crystal  space group  case  functional  result  measured
cesium indium tin sulfide CsInSnS4  P-1, No. 2  -  DFT (PBE)  ρ 3.86 g/cm3; E_coh 3.38 eV per atom  CsInSnS4 (β, cubic): density 3.85 g/cm³ (calculated from X-ray cell)
BaHfF6  Cmme  -  r2SCAN+rVV10  ρ 6.15 g/cm3; formation energy with respect to competing phases 16 meV/atom; E_coh 6.00 eV per atom  -
Ca2CoMnO6  P21/c  -  r2SCAN+U  ρ 4.70 g/cm3; formation energy with respect to competing phases 70 meV/atom  -
lithium barium indium antimonide LiBaInSb2  P3m1, No. 156  spin-unpolarized  r2SCAN meta-GGA  ρ 5.13 g/cm3; E_coh 3.03 eV per atom; DOS at the Fermi level 0.02 per eV per atom  -
Ti2BS  P63/mmc, No. 194  spin-unpolarized  DFT (PBE)  ρ 4.32 g/cm3; E_coh 6.07 eV per atom; DOS at the Fermi level 0.58 per eV per atom  -
rubidium oxide Rb2O2  Immm, No. 71  -  r2SCAN meta-GGA  ρ 3.81 g/cm3; E_coh 2.92 eV per atom  density 3.8 g/cm³ (orthorhombic, 298 K)
Na2BeGeO4  Pc, No. 7  -  DFT (PBE)  ρ 3.37 g/cm3; formation energy with respect to competing phases 12 meV/atom; E_coh 4.77 eV per atom  -
ytterbium lutetium niobium oxide Yb2LuNbO6  R3, No. 146  -  r2SCAN meta-GGA  ρ 8.93 g/cm3; formation energy with respect to competing phases 72 meV/atom; E_coh 6.56 eV per atom  -
strontium molybdenum arsenide SrMo2As2  I4/mmm, No. 139  -  r2SCAN meta-GGA  ρ 6.76 g/cm3; formation energy with respect to competing phases 91 meV/atom; E_coh 4.33 eV per atom; DOS at the Fermi level 0.62 per eV per atom  -
rubidium copper indium chloride Rb2CuInCl6  Fm-3m, No. 225  -  r2SCAN+rVV10  ρ 3.71 g/cm3; formation energy with respect to competing phases 13 meV/atom; E_coh 3.31 eV per atom  -
cesium silver gold sulfide CsAgAu2S2  Cmcm, No. 63  -  r2SCAN+rVV10  ρ 6.72 g/cm3; E_coh 3.41 eV per atom  -
Co2CrAl intermetallic  Fm-3m, No. 225  -  r2SCAN meta-GGA  ρ 7.19 g/cm3; formation energy with respect to competing phases 74 meV/atom; E_coh 4.33 eV per atom; DOS at the Fermi level 0.53 per eV per atom  -
GaSeI  P3m1, No. 156  -  r2SCAN+rVV10  ρ 5.09 g/cm3; formation energy with respect to competing phases 46 meV/atom; E_coh 2.99 eV per atom  GaSeI (phase not stated): density 4.23 g/cm³
AlSi2O5(OH)  P-1  -  r2SCAN+rVV10  ρ 2.88 g/cm3; formation energy with respect to competing phases 4 meV/atom; E_coh 6.13 eV per atom  density 2.863 g/cm³ (pyrophyllite, X-ray density)
PtSbSe  P213, No. 198  -  r2SCAN meta-GGA  ρ 10.08 g/cm3; formation energy with respect to competing phases 22 meV/atom; E_coh 4.06 eV per atom; DOS at the Fermi level 0.44 per eV per atom  -
BiMnSe2Br  R-3m, No. 166  -  r2SCAN+rVV10  ρ 6.23 g/cm3; formation energy with respect to competing phases 21 meV/atom; E_coh 3.33 eV per atom  -